amorphous HfO$_2$ with 6.7 OH per 100 Å² of surface, reaction [C5HF6O2]* + HfCl4 → Cl* + [C5HF6O2]HfCl3* at a full inhibitor layer of hexafluoroacetylacetone (enol) (bound by Hhfac + OH* → C5HO2F6* + H2O; 2.5 per nm²), less one molecule per cell,, A = 1.19 nm², P = 10 Pa by transition-state theory on optB88-vdW//r2SCAN+rVV10 (remark: not checked against measurements; a lower path may exist; from a constrained structure, not a true saddle; in the adsorbed product the ligand only bridges to the surface; one patch of a glass that a learned potential made; the product can fall back, so it assumes a further step that takes 1 s; the reference layer relaxed to a lower form; the top may be a constrained point on the way into the layer; the top of the way in, as none of the reaction's own was located; with estimated vibrations) -> log10 of the net rate per site in s⁻¹ at 150 °C, for this reaction in the absence of competing ones -3.9, log10 of the net rate per site in s⁻¹ at 250 °C, for this reaction in the absence of competing ones -3.3, log10 of the net rate per site in s⁻¹ at 350 °C, for this reaction in the absence of competing ones -4.5